1. trigonal Ni2AgCl6 [P-31m]: r2SCAN+U distance between the nearest nickel and chlorine atoms 2.39 angstrom, distance between the nearest silver and chlorine atoms 2.64 angstrom
2. orthorhombic Mn2Ca3Ba3N8 [P212121]: r²SCAN Bader partial charge averaged over Ba sites 1.40 e, Bader partial charge averaged over Ca sites 1.48 e, Bader partial charge averaged over Mn sites 1.55 e, Bader partial charge averaged over N sites -1.47 e
3. monoclinic V4Nb2C3P3 [C2/c]: r²SCAN volume-specific absorption cross-section σ_abs/V of a small sphere in H₂O (400–700 nm) 12 μm²/μm³, volume-specific absorption cross-section σ_abs/V of a small sphere in H₂O (700–1350 nm) 5.0 μm²/μm³
4. triclinic MnFe2(PO4)2·2H2O [P-1]: r2SCAN+U shifted to the HSE06 gap refractive index n at 32° from [010] (λ = 589 nm) 1.73, refractive index at 589 nm in a direction 43° from the a axis 1.75, refractive index n at 61° from [010] (λ = 589 nm) 1.76
5. tetragonal Pd8Ni4La [I4/mmm]: r²SCAN ΔE_f -0.25 eV/atom
6. orthorhombic Nd2LiHO3 [Immm]: r²SCAN (remark: 4f levels left out) ∂E_g/∂p 2.3 meV/GPa, calculated derivative of the band gap with respect to ln V -0.34 eV, calculated direct-gap volume deformation potential a_V -1.55 eV, K 146 GPa
7. tetragonal zinc thioaluminate (ZnAl2S4) [P-42m]: r²SCAN conduction-band density-of-states effective mass 1.1 m0, N_c at 300 K 2.8e+19 cm⁻³, energy distance from the lowest conduction band to the next 0.00 eV, hole effective mass m_p* 1.2 m0, m*_DOS,h 7.4 m0, hole effective density of states (Nv) at 300 K 5e+20 cm⁻³
8. monoclinic manganese(II) arsenate (Mn3(AsO4)2) [P21/c]: r2SCAN+U shifted to the HSE06 gap direct absorption onset at α = 1 μm⁻¹ 4.15 eV, calculated absorption onset relative to the band gap 1.07 eV, direct absorption onset at α = 10 μm⁻¹ 5.47 eV, optical absorption coefficient for vertical transitions at a wavelength of 589 nm 0.00 per μm, limiting efficiency of a 0.5-micrometre-thick solar cell based on the direct absorption spectrum 0.1 %
9. orthorhombic CuCsSe4 [P212121]: r2SCAN+rVV10 conduction-band density-of-states effective mass 5.6 m0, N_c at 300 K 3.3e+20 cm⁻³, energy distance from the lowest conduction band to the next 0.00 eV, hole effective mass m_p* 4.8 m0, m*_DOS,h 8.1 m0, hole effective density of states (Nv) at 300 K 5.7e+20 cm⁻³
10. monoclinic C6H10CdCl4N2 [P21/c]: r2SCAN+rVV10 electron occupation of the 2p subshell per carbon atom 2.8, barycentre of the filled part of the C 2p band referenced to the valence band edge E_v -4.52 eV, electron occupation of the 3p subshell per chlorine atom 5.7, barycentre of the filled part of the Cl 3p band referenced to the valence band edge E_v -1.26 eV
11. cubic VNa6H8 [Fm-3m]: r²SCAN energy separation to the next valence band of the same spin 0.00 eV
12. hexagonal scandium oxysulfide (Sc2O2S) [P63/mmc]: r²SCAN ∂E_g/∂p 15.4 meV/GPa, calculated derivative of the band gap with respect to ln V -2.32 eV, calculated direct-gap volume deformation potential a_V -1.82 eV, K 151 GPa